First-principles data

amorphous Ga-Zn-O with Ga:Zn = 5:1, O atom (neighbours Ga at 1.86 Å (which has 5 O), Ga at 1.87 Å (5 O), Ga at 2.06 Å (5 O), Zn at 2.43 Å (5 O)), quenched, defect-free, sample ID 5, 1 eV broadening applied, energy calibrant: measured ZnO peak by r2SCAN with a full core hole (remark: not checked against measurements; a learned potential made the glass) → peak cross-section of the O K-edge absorption (1st of 2 peaks) 1.15 Mb, peak cross-section of the O K-edge absorption (2nd of 2 peaks) 0.66 Mb
bare anatase TiO2(101), one impact of a neutral 25 eV Ar atom, incident along the normal, aimed at a point 0.1 Å from the highest Ti atom, on a line that passes 1.58 Å from O at the top and 0.10 Å from Ti 0.9 Å below the top, slab at 0 K by r2SCAN+rVV10 on r2SCAN geometries (remark: not checked against measurements; one trajectory, not a mean) → lasting energy change (of the relaxed slab and whatever left it, at rest, over the untouched slab and the free projectile) 2.65 eV